When the band of the Si-O stretch of OH bonded to Si (mixed with the motion of the slab's own bonds; bend of OH bonded to Si; 2 modes per cell) at the reacting site after the step O-H* + HfCl4 → O-HfCl3* + HCl on Si0.5Ge0.5(100) with each dimer bearing OH at its Si end and H at its Ge end, on alternating sides from dimer to dimer along the row (in-plane cell area of 1.2 nm²) is calculated with DFT (PBEsol) (remark: not checked against measurements; one random arrangement of the alloy; the product may have lower forms), the IR intensity per cell from the dynamic dipole normal to the surface is 0.2 km/mol.

When Rh2Si [Pnma] (Co2Si-type structure, axes b < a < c, in shear on (010) along [001], other stresses relaxed) is calculated with RPBE (remark: the same calculation in r2SCAN missed its lab check; the functionals may not fail in the same way; the crystal gives way abruptly), the ideal shear strength (first maximum of the true stress) is 8.98 GPa.

We ran r2SCAN meta-GGA on Ba on Hf's site next to Ta on Hf's site in monoclinic HfO2 [P21/c] (net spin 1 μB at charge -2 and 2 μB at charge -3) (remark: the spin is unsure; the pair isn't bound at some charges; one charge would lose its carrier to a band; such energies were too low in their lab check) and found that its vertical photoionisation energy for electron release from charge state -3 is 0.53 eV.

When the reaction NiCp(NO)* + H* → Ni(NO)* + CpH* on Ni/Si-terminated NiSi(010) (axes b < a < c) is calculated with harmonic transition-state theory on RPBE//rev-vdW-DF2 (remark: the path may rise further; only an estimate, as no saddle converged), the log10 of the forward rate constant in site⁻¹ s⁻¹ at 200 °C and unit coverages is -0.8, the log10 of the forward rate constant in site⁻¹ s⁻¹ at 300 °C and unit coverages is 1.5, the log10 of the forward rate constant in site⁻¹ s⁻¹ at 400 °C and unit coverages is 3.2 and the log10(k_rev/s⁻¹) at 300 °C, per site at unit coverages is 1.8.

When the aqueous conversion of [La(C2H7O7P2)(H2O)7]²⁺ (capped square antiprismatic, singlet, ligand bound by 2 phosphoryl O, protonated at alcohol O and phosphoryl O ×3) to [La(C2H7O7P2)(H2O)6]²⁺ (dodecahedral, singlet, ligand bound by 2 phosphoryl O, protonated at alcohol O and phosphoryl O ×3) (balanced by liquid water; ligand, in any protonation state: 1-hydroxyethane-1,1-diphosphonate) is calculated with ωB97M-V/SMD//B3LYP-D4 with no outer waters (remark: not checked against measurements), the standard free energy change ΔG° at 25 °C is 7.1 kJ mol⁻¹.

When Mg on Si's site next to Sc on Si's site in 4H-SiC [P63mc] (in its lowest form at each charge) is calculated with HSE06 hybrid DFT (remark: the spin is unsure; not checked against measurements), the relaxation volume in charge state -1 with the Fermi level at the valence band maximum is 16.7 Å³, the trace of the relaxation volume tensor for q = -1, EF at the CBM is 16.3 Å³, the rate of change of the formation energy with equibiaxial tensile strain in (001), charge -1, Fermi level at the top of the valence band is -484 meV/%, the strain derivative of the defect formation energy for uniaxial stress along [100] (tensile strain positive), charge state -1, EF at the VBM, minimum over defect orientations is -217 meV/% and the maximum strain derivative of the defect formation energy over orientations, uniaxial tension along [100], charge state -1, Fermi level at the VBM is -157 meV/%.

When a Zn_Ti center in anatase TiO2 [#141] (overall spin moment 1 μB when the defect charge is -1, 0 μB when it is -2) is calculated with HSE06 + one-dimensional multiphonon theory (remark: one charge is never the lowest (negative U); other routes probably dominate; such values missed their lab check badly, and real capture can be far faster), the direct multiphonon electron capture cross-section at room temperature, charge state -1 is 2.3e-21 cm², the direct multiphonon electron capture cross-section at 150 K, charge state -1 is 5.5e-22 cm², the direct multiphonon electron capture cross-section at 450 K, charge state -1 is 7.1e-21 cm², the direct multiphonon rate coefficient for electron capture at room temperature into the defect with initial charge q = -1 is 2.9e-14 cm³/s and the activation energy of the electron capture cross-section near 300 K, charge state -1 is 0.07 eV.

When 4H-SiC (P63mc) with Cd on 2.78% of the C sites (1.3×10²¹ cm⁻³) (periodic array of neutral dopants, site beside 4 Si (hexagonal), at the undoped r2SCAN lattice, site symmetry 3m, no spin-orbit coupling) is calculated with LAK on r2SCAN geometries (remark: not checked against measurements; another form is close in energy, and other methods may prefer it; one dopant per cell can't show mixed charge states), the number of free carriers per dopant atom in the host bands is 0.00.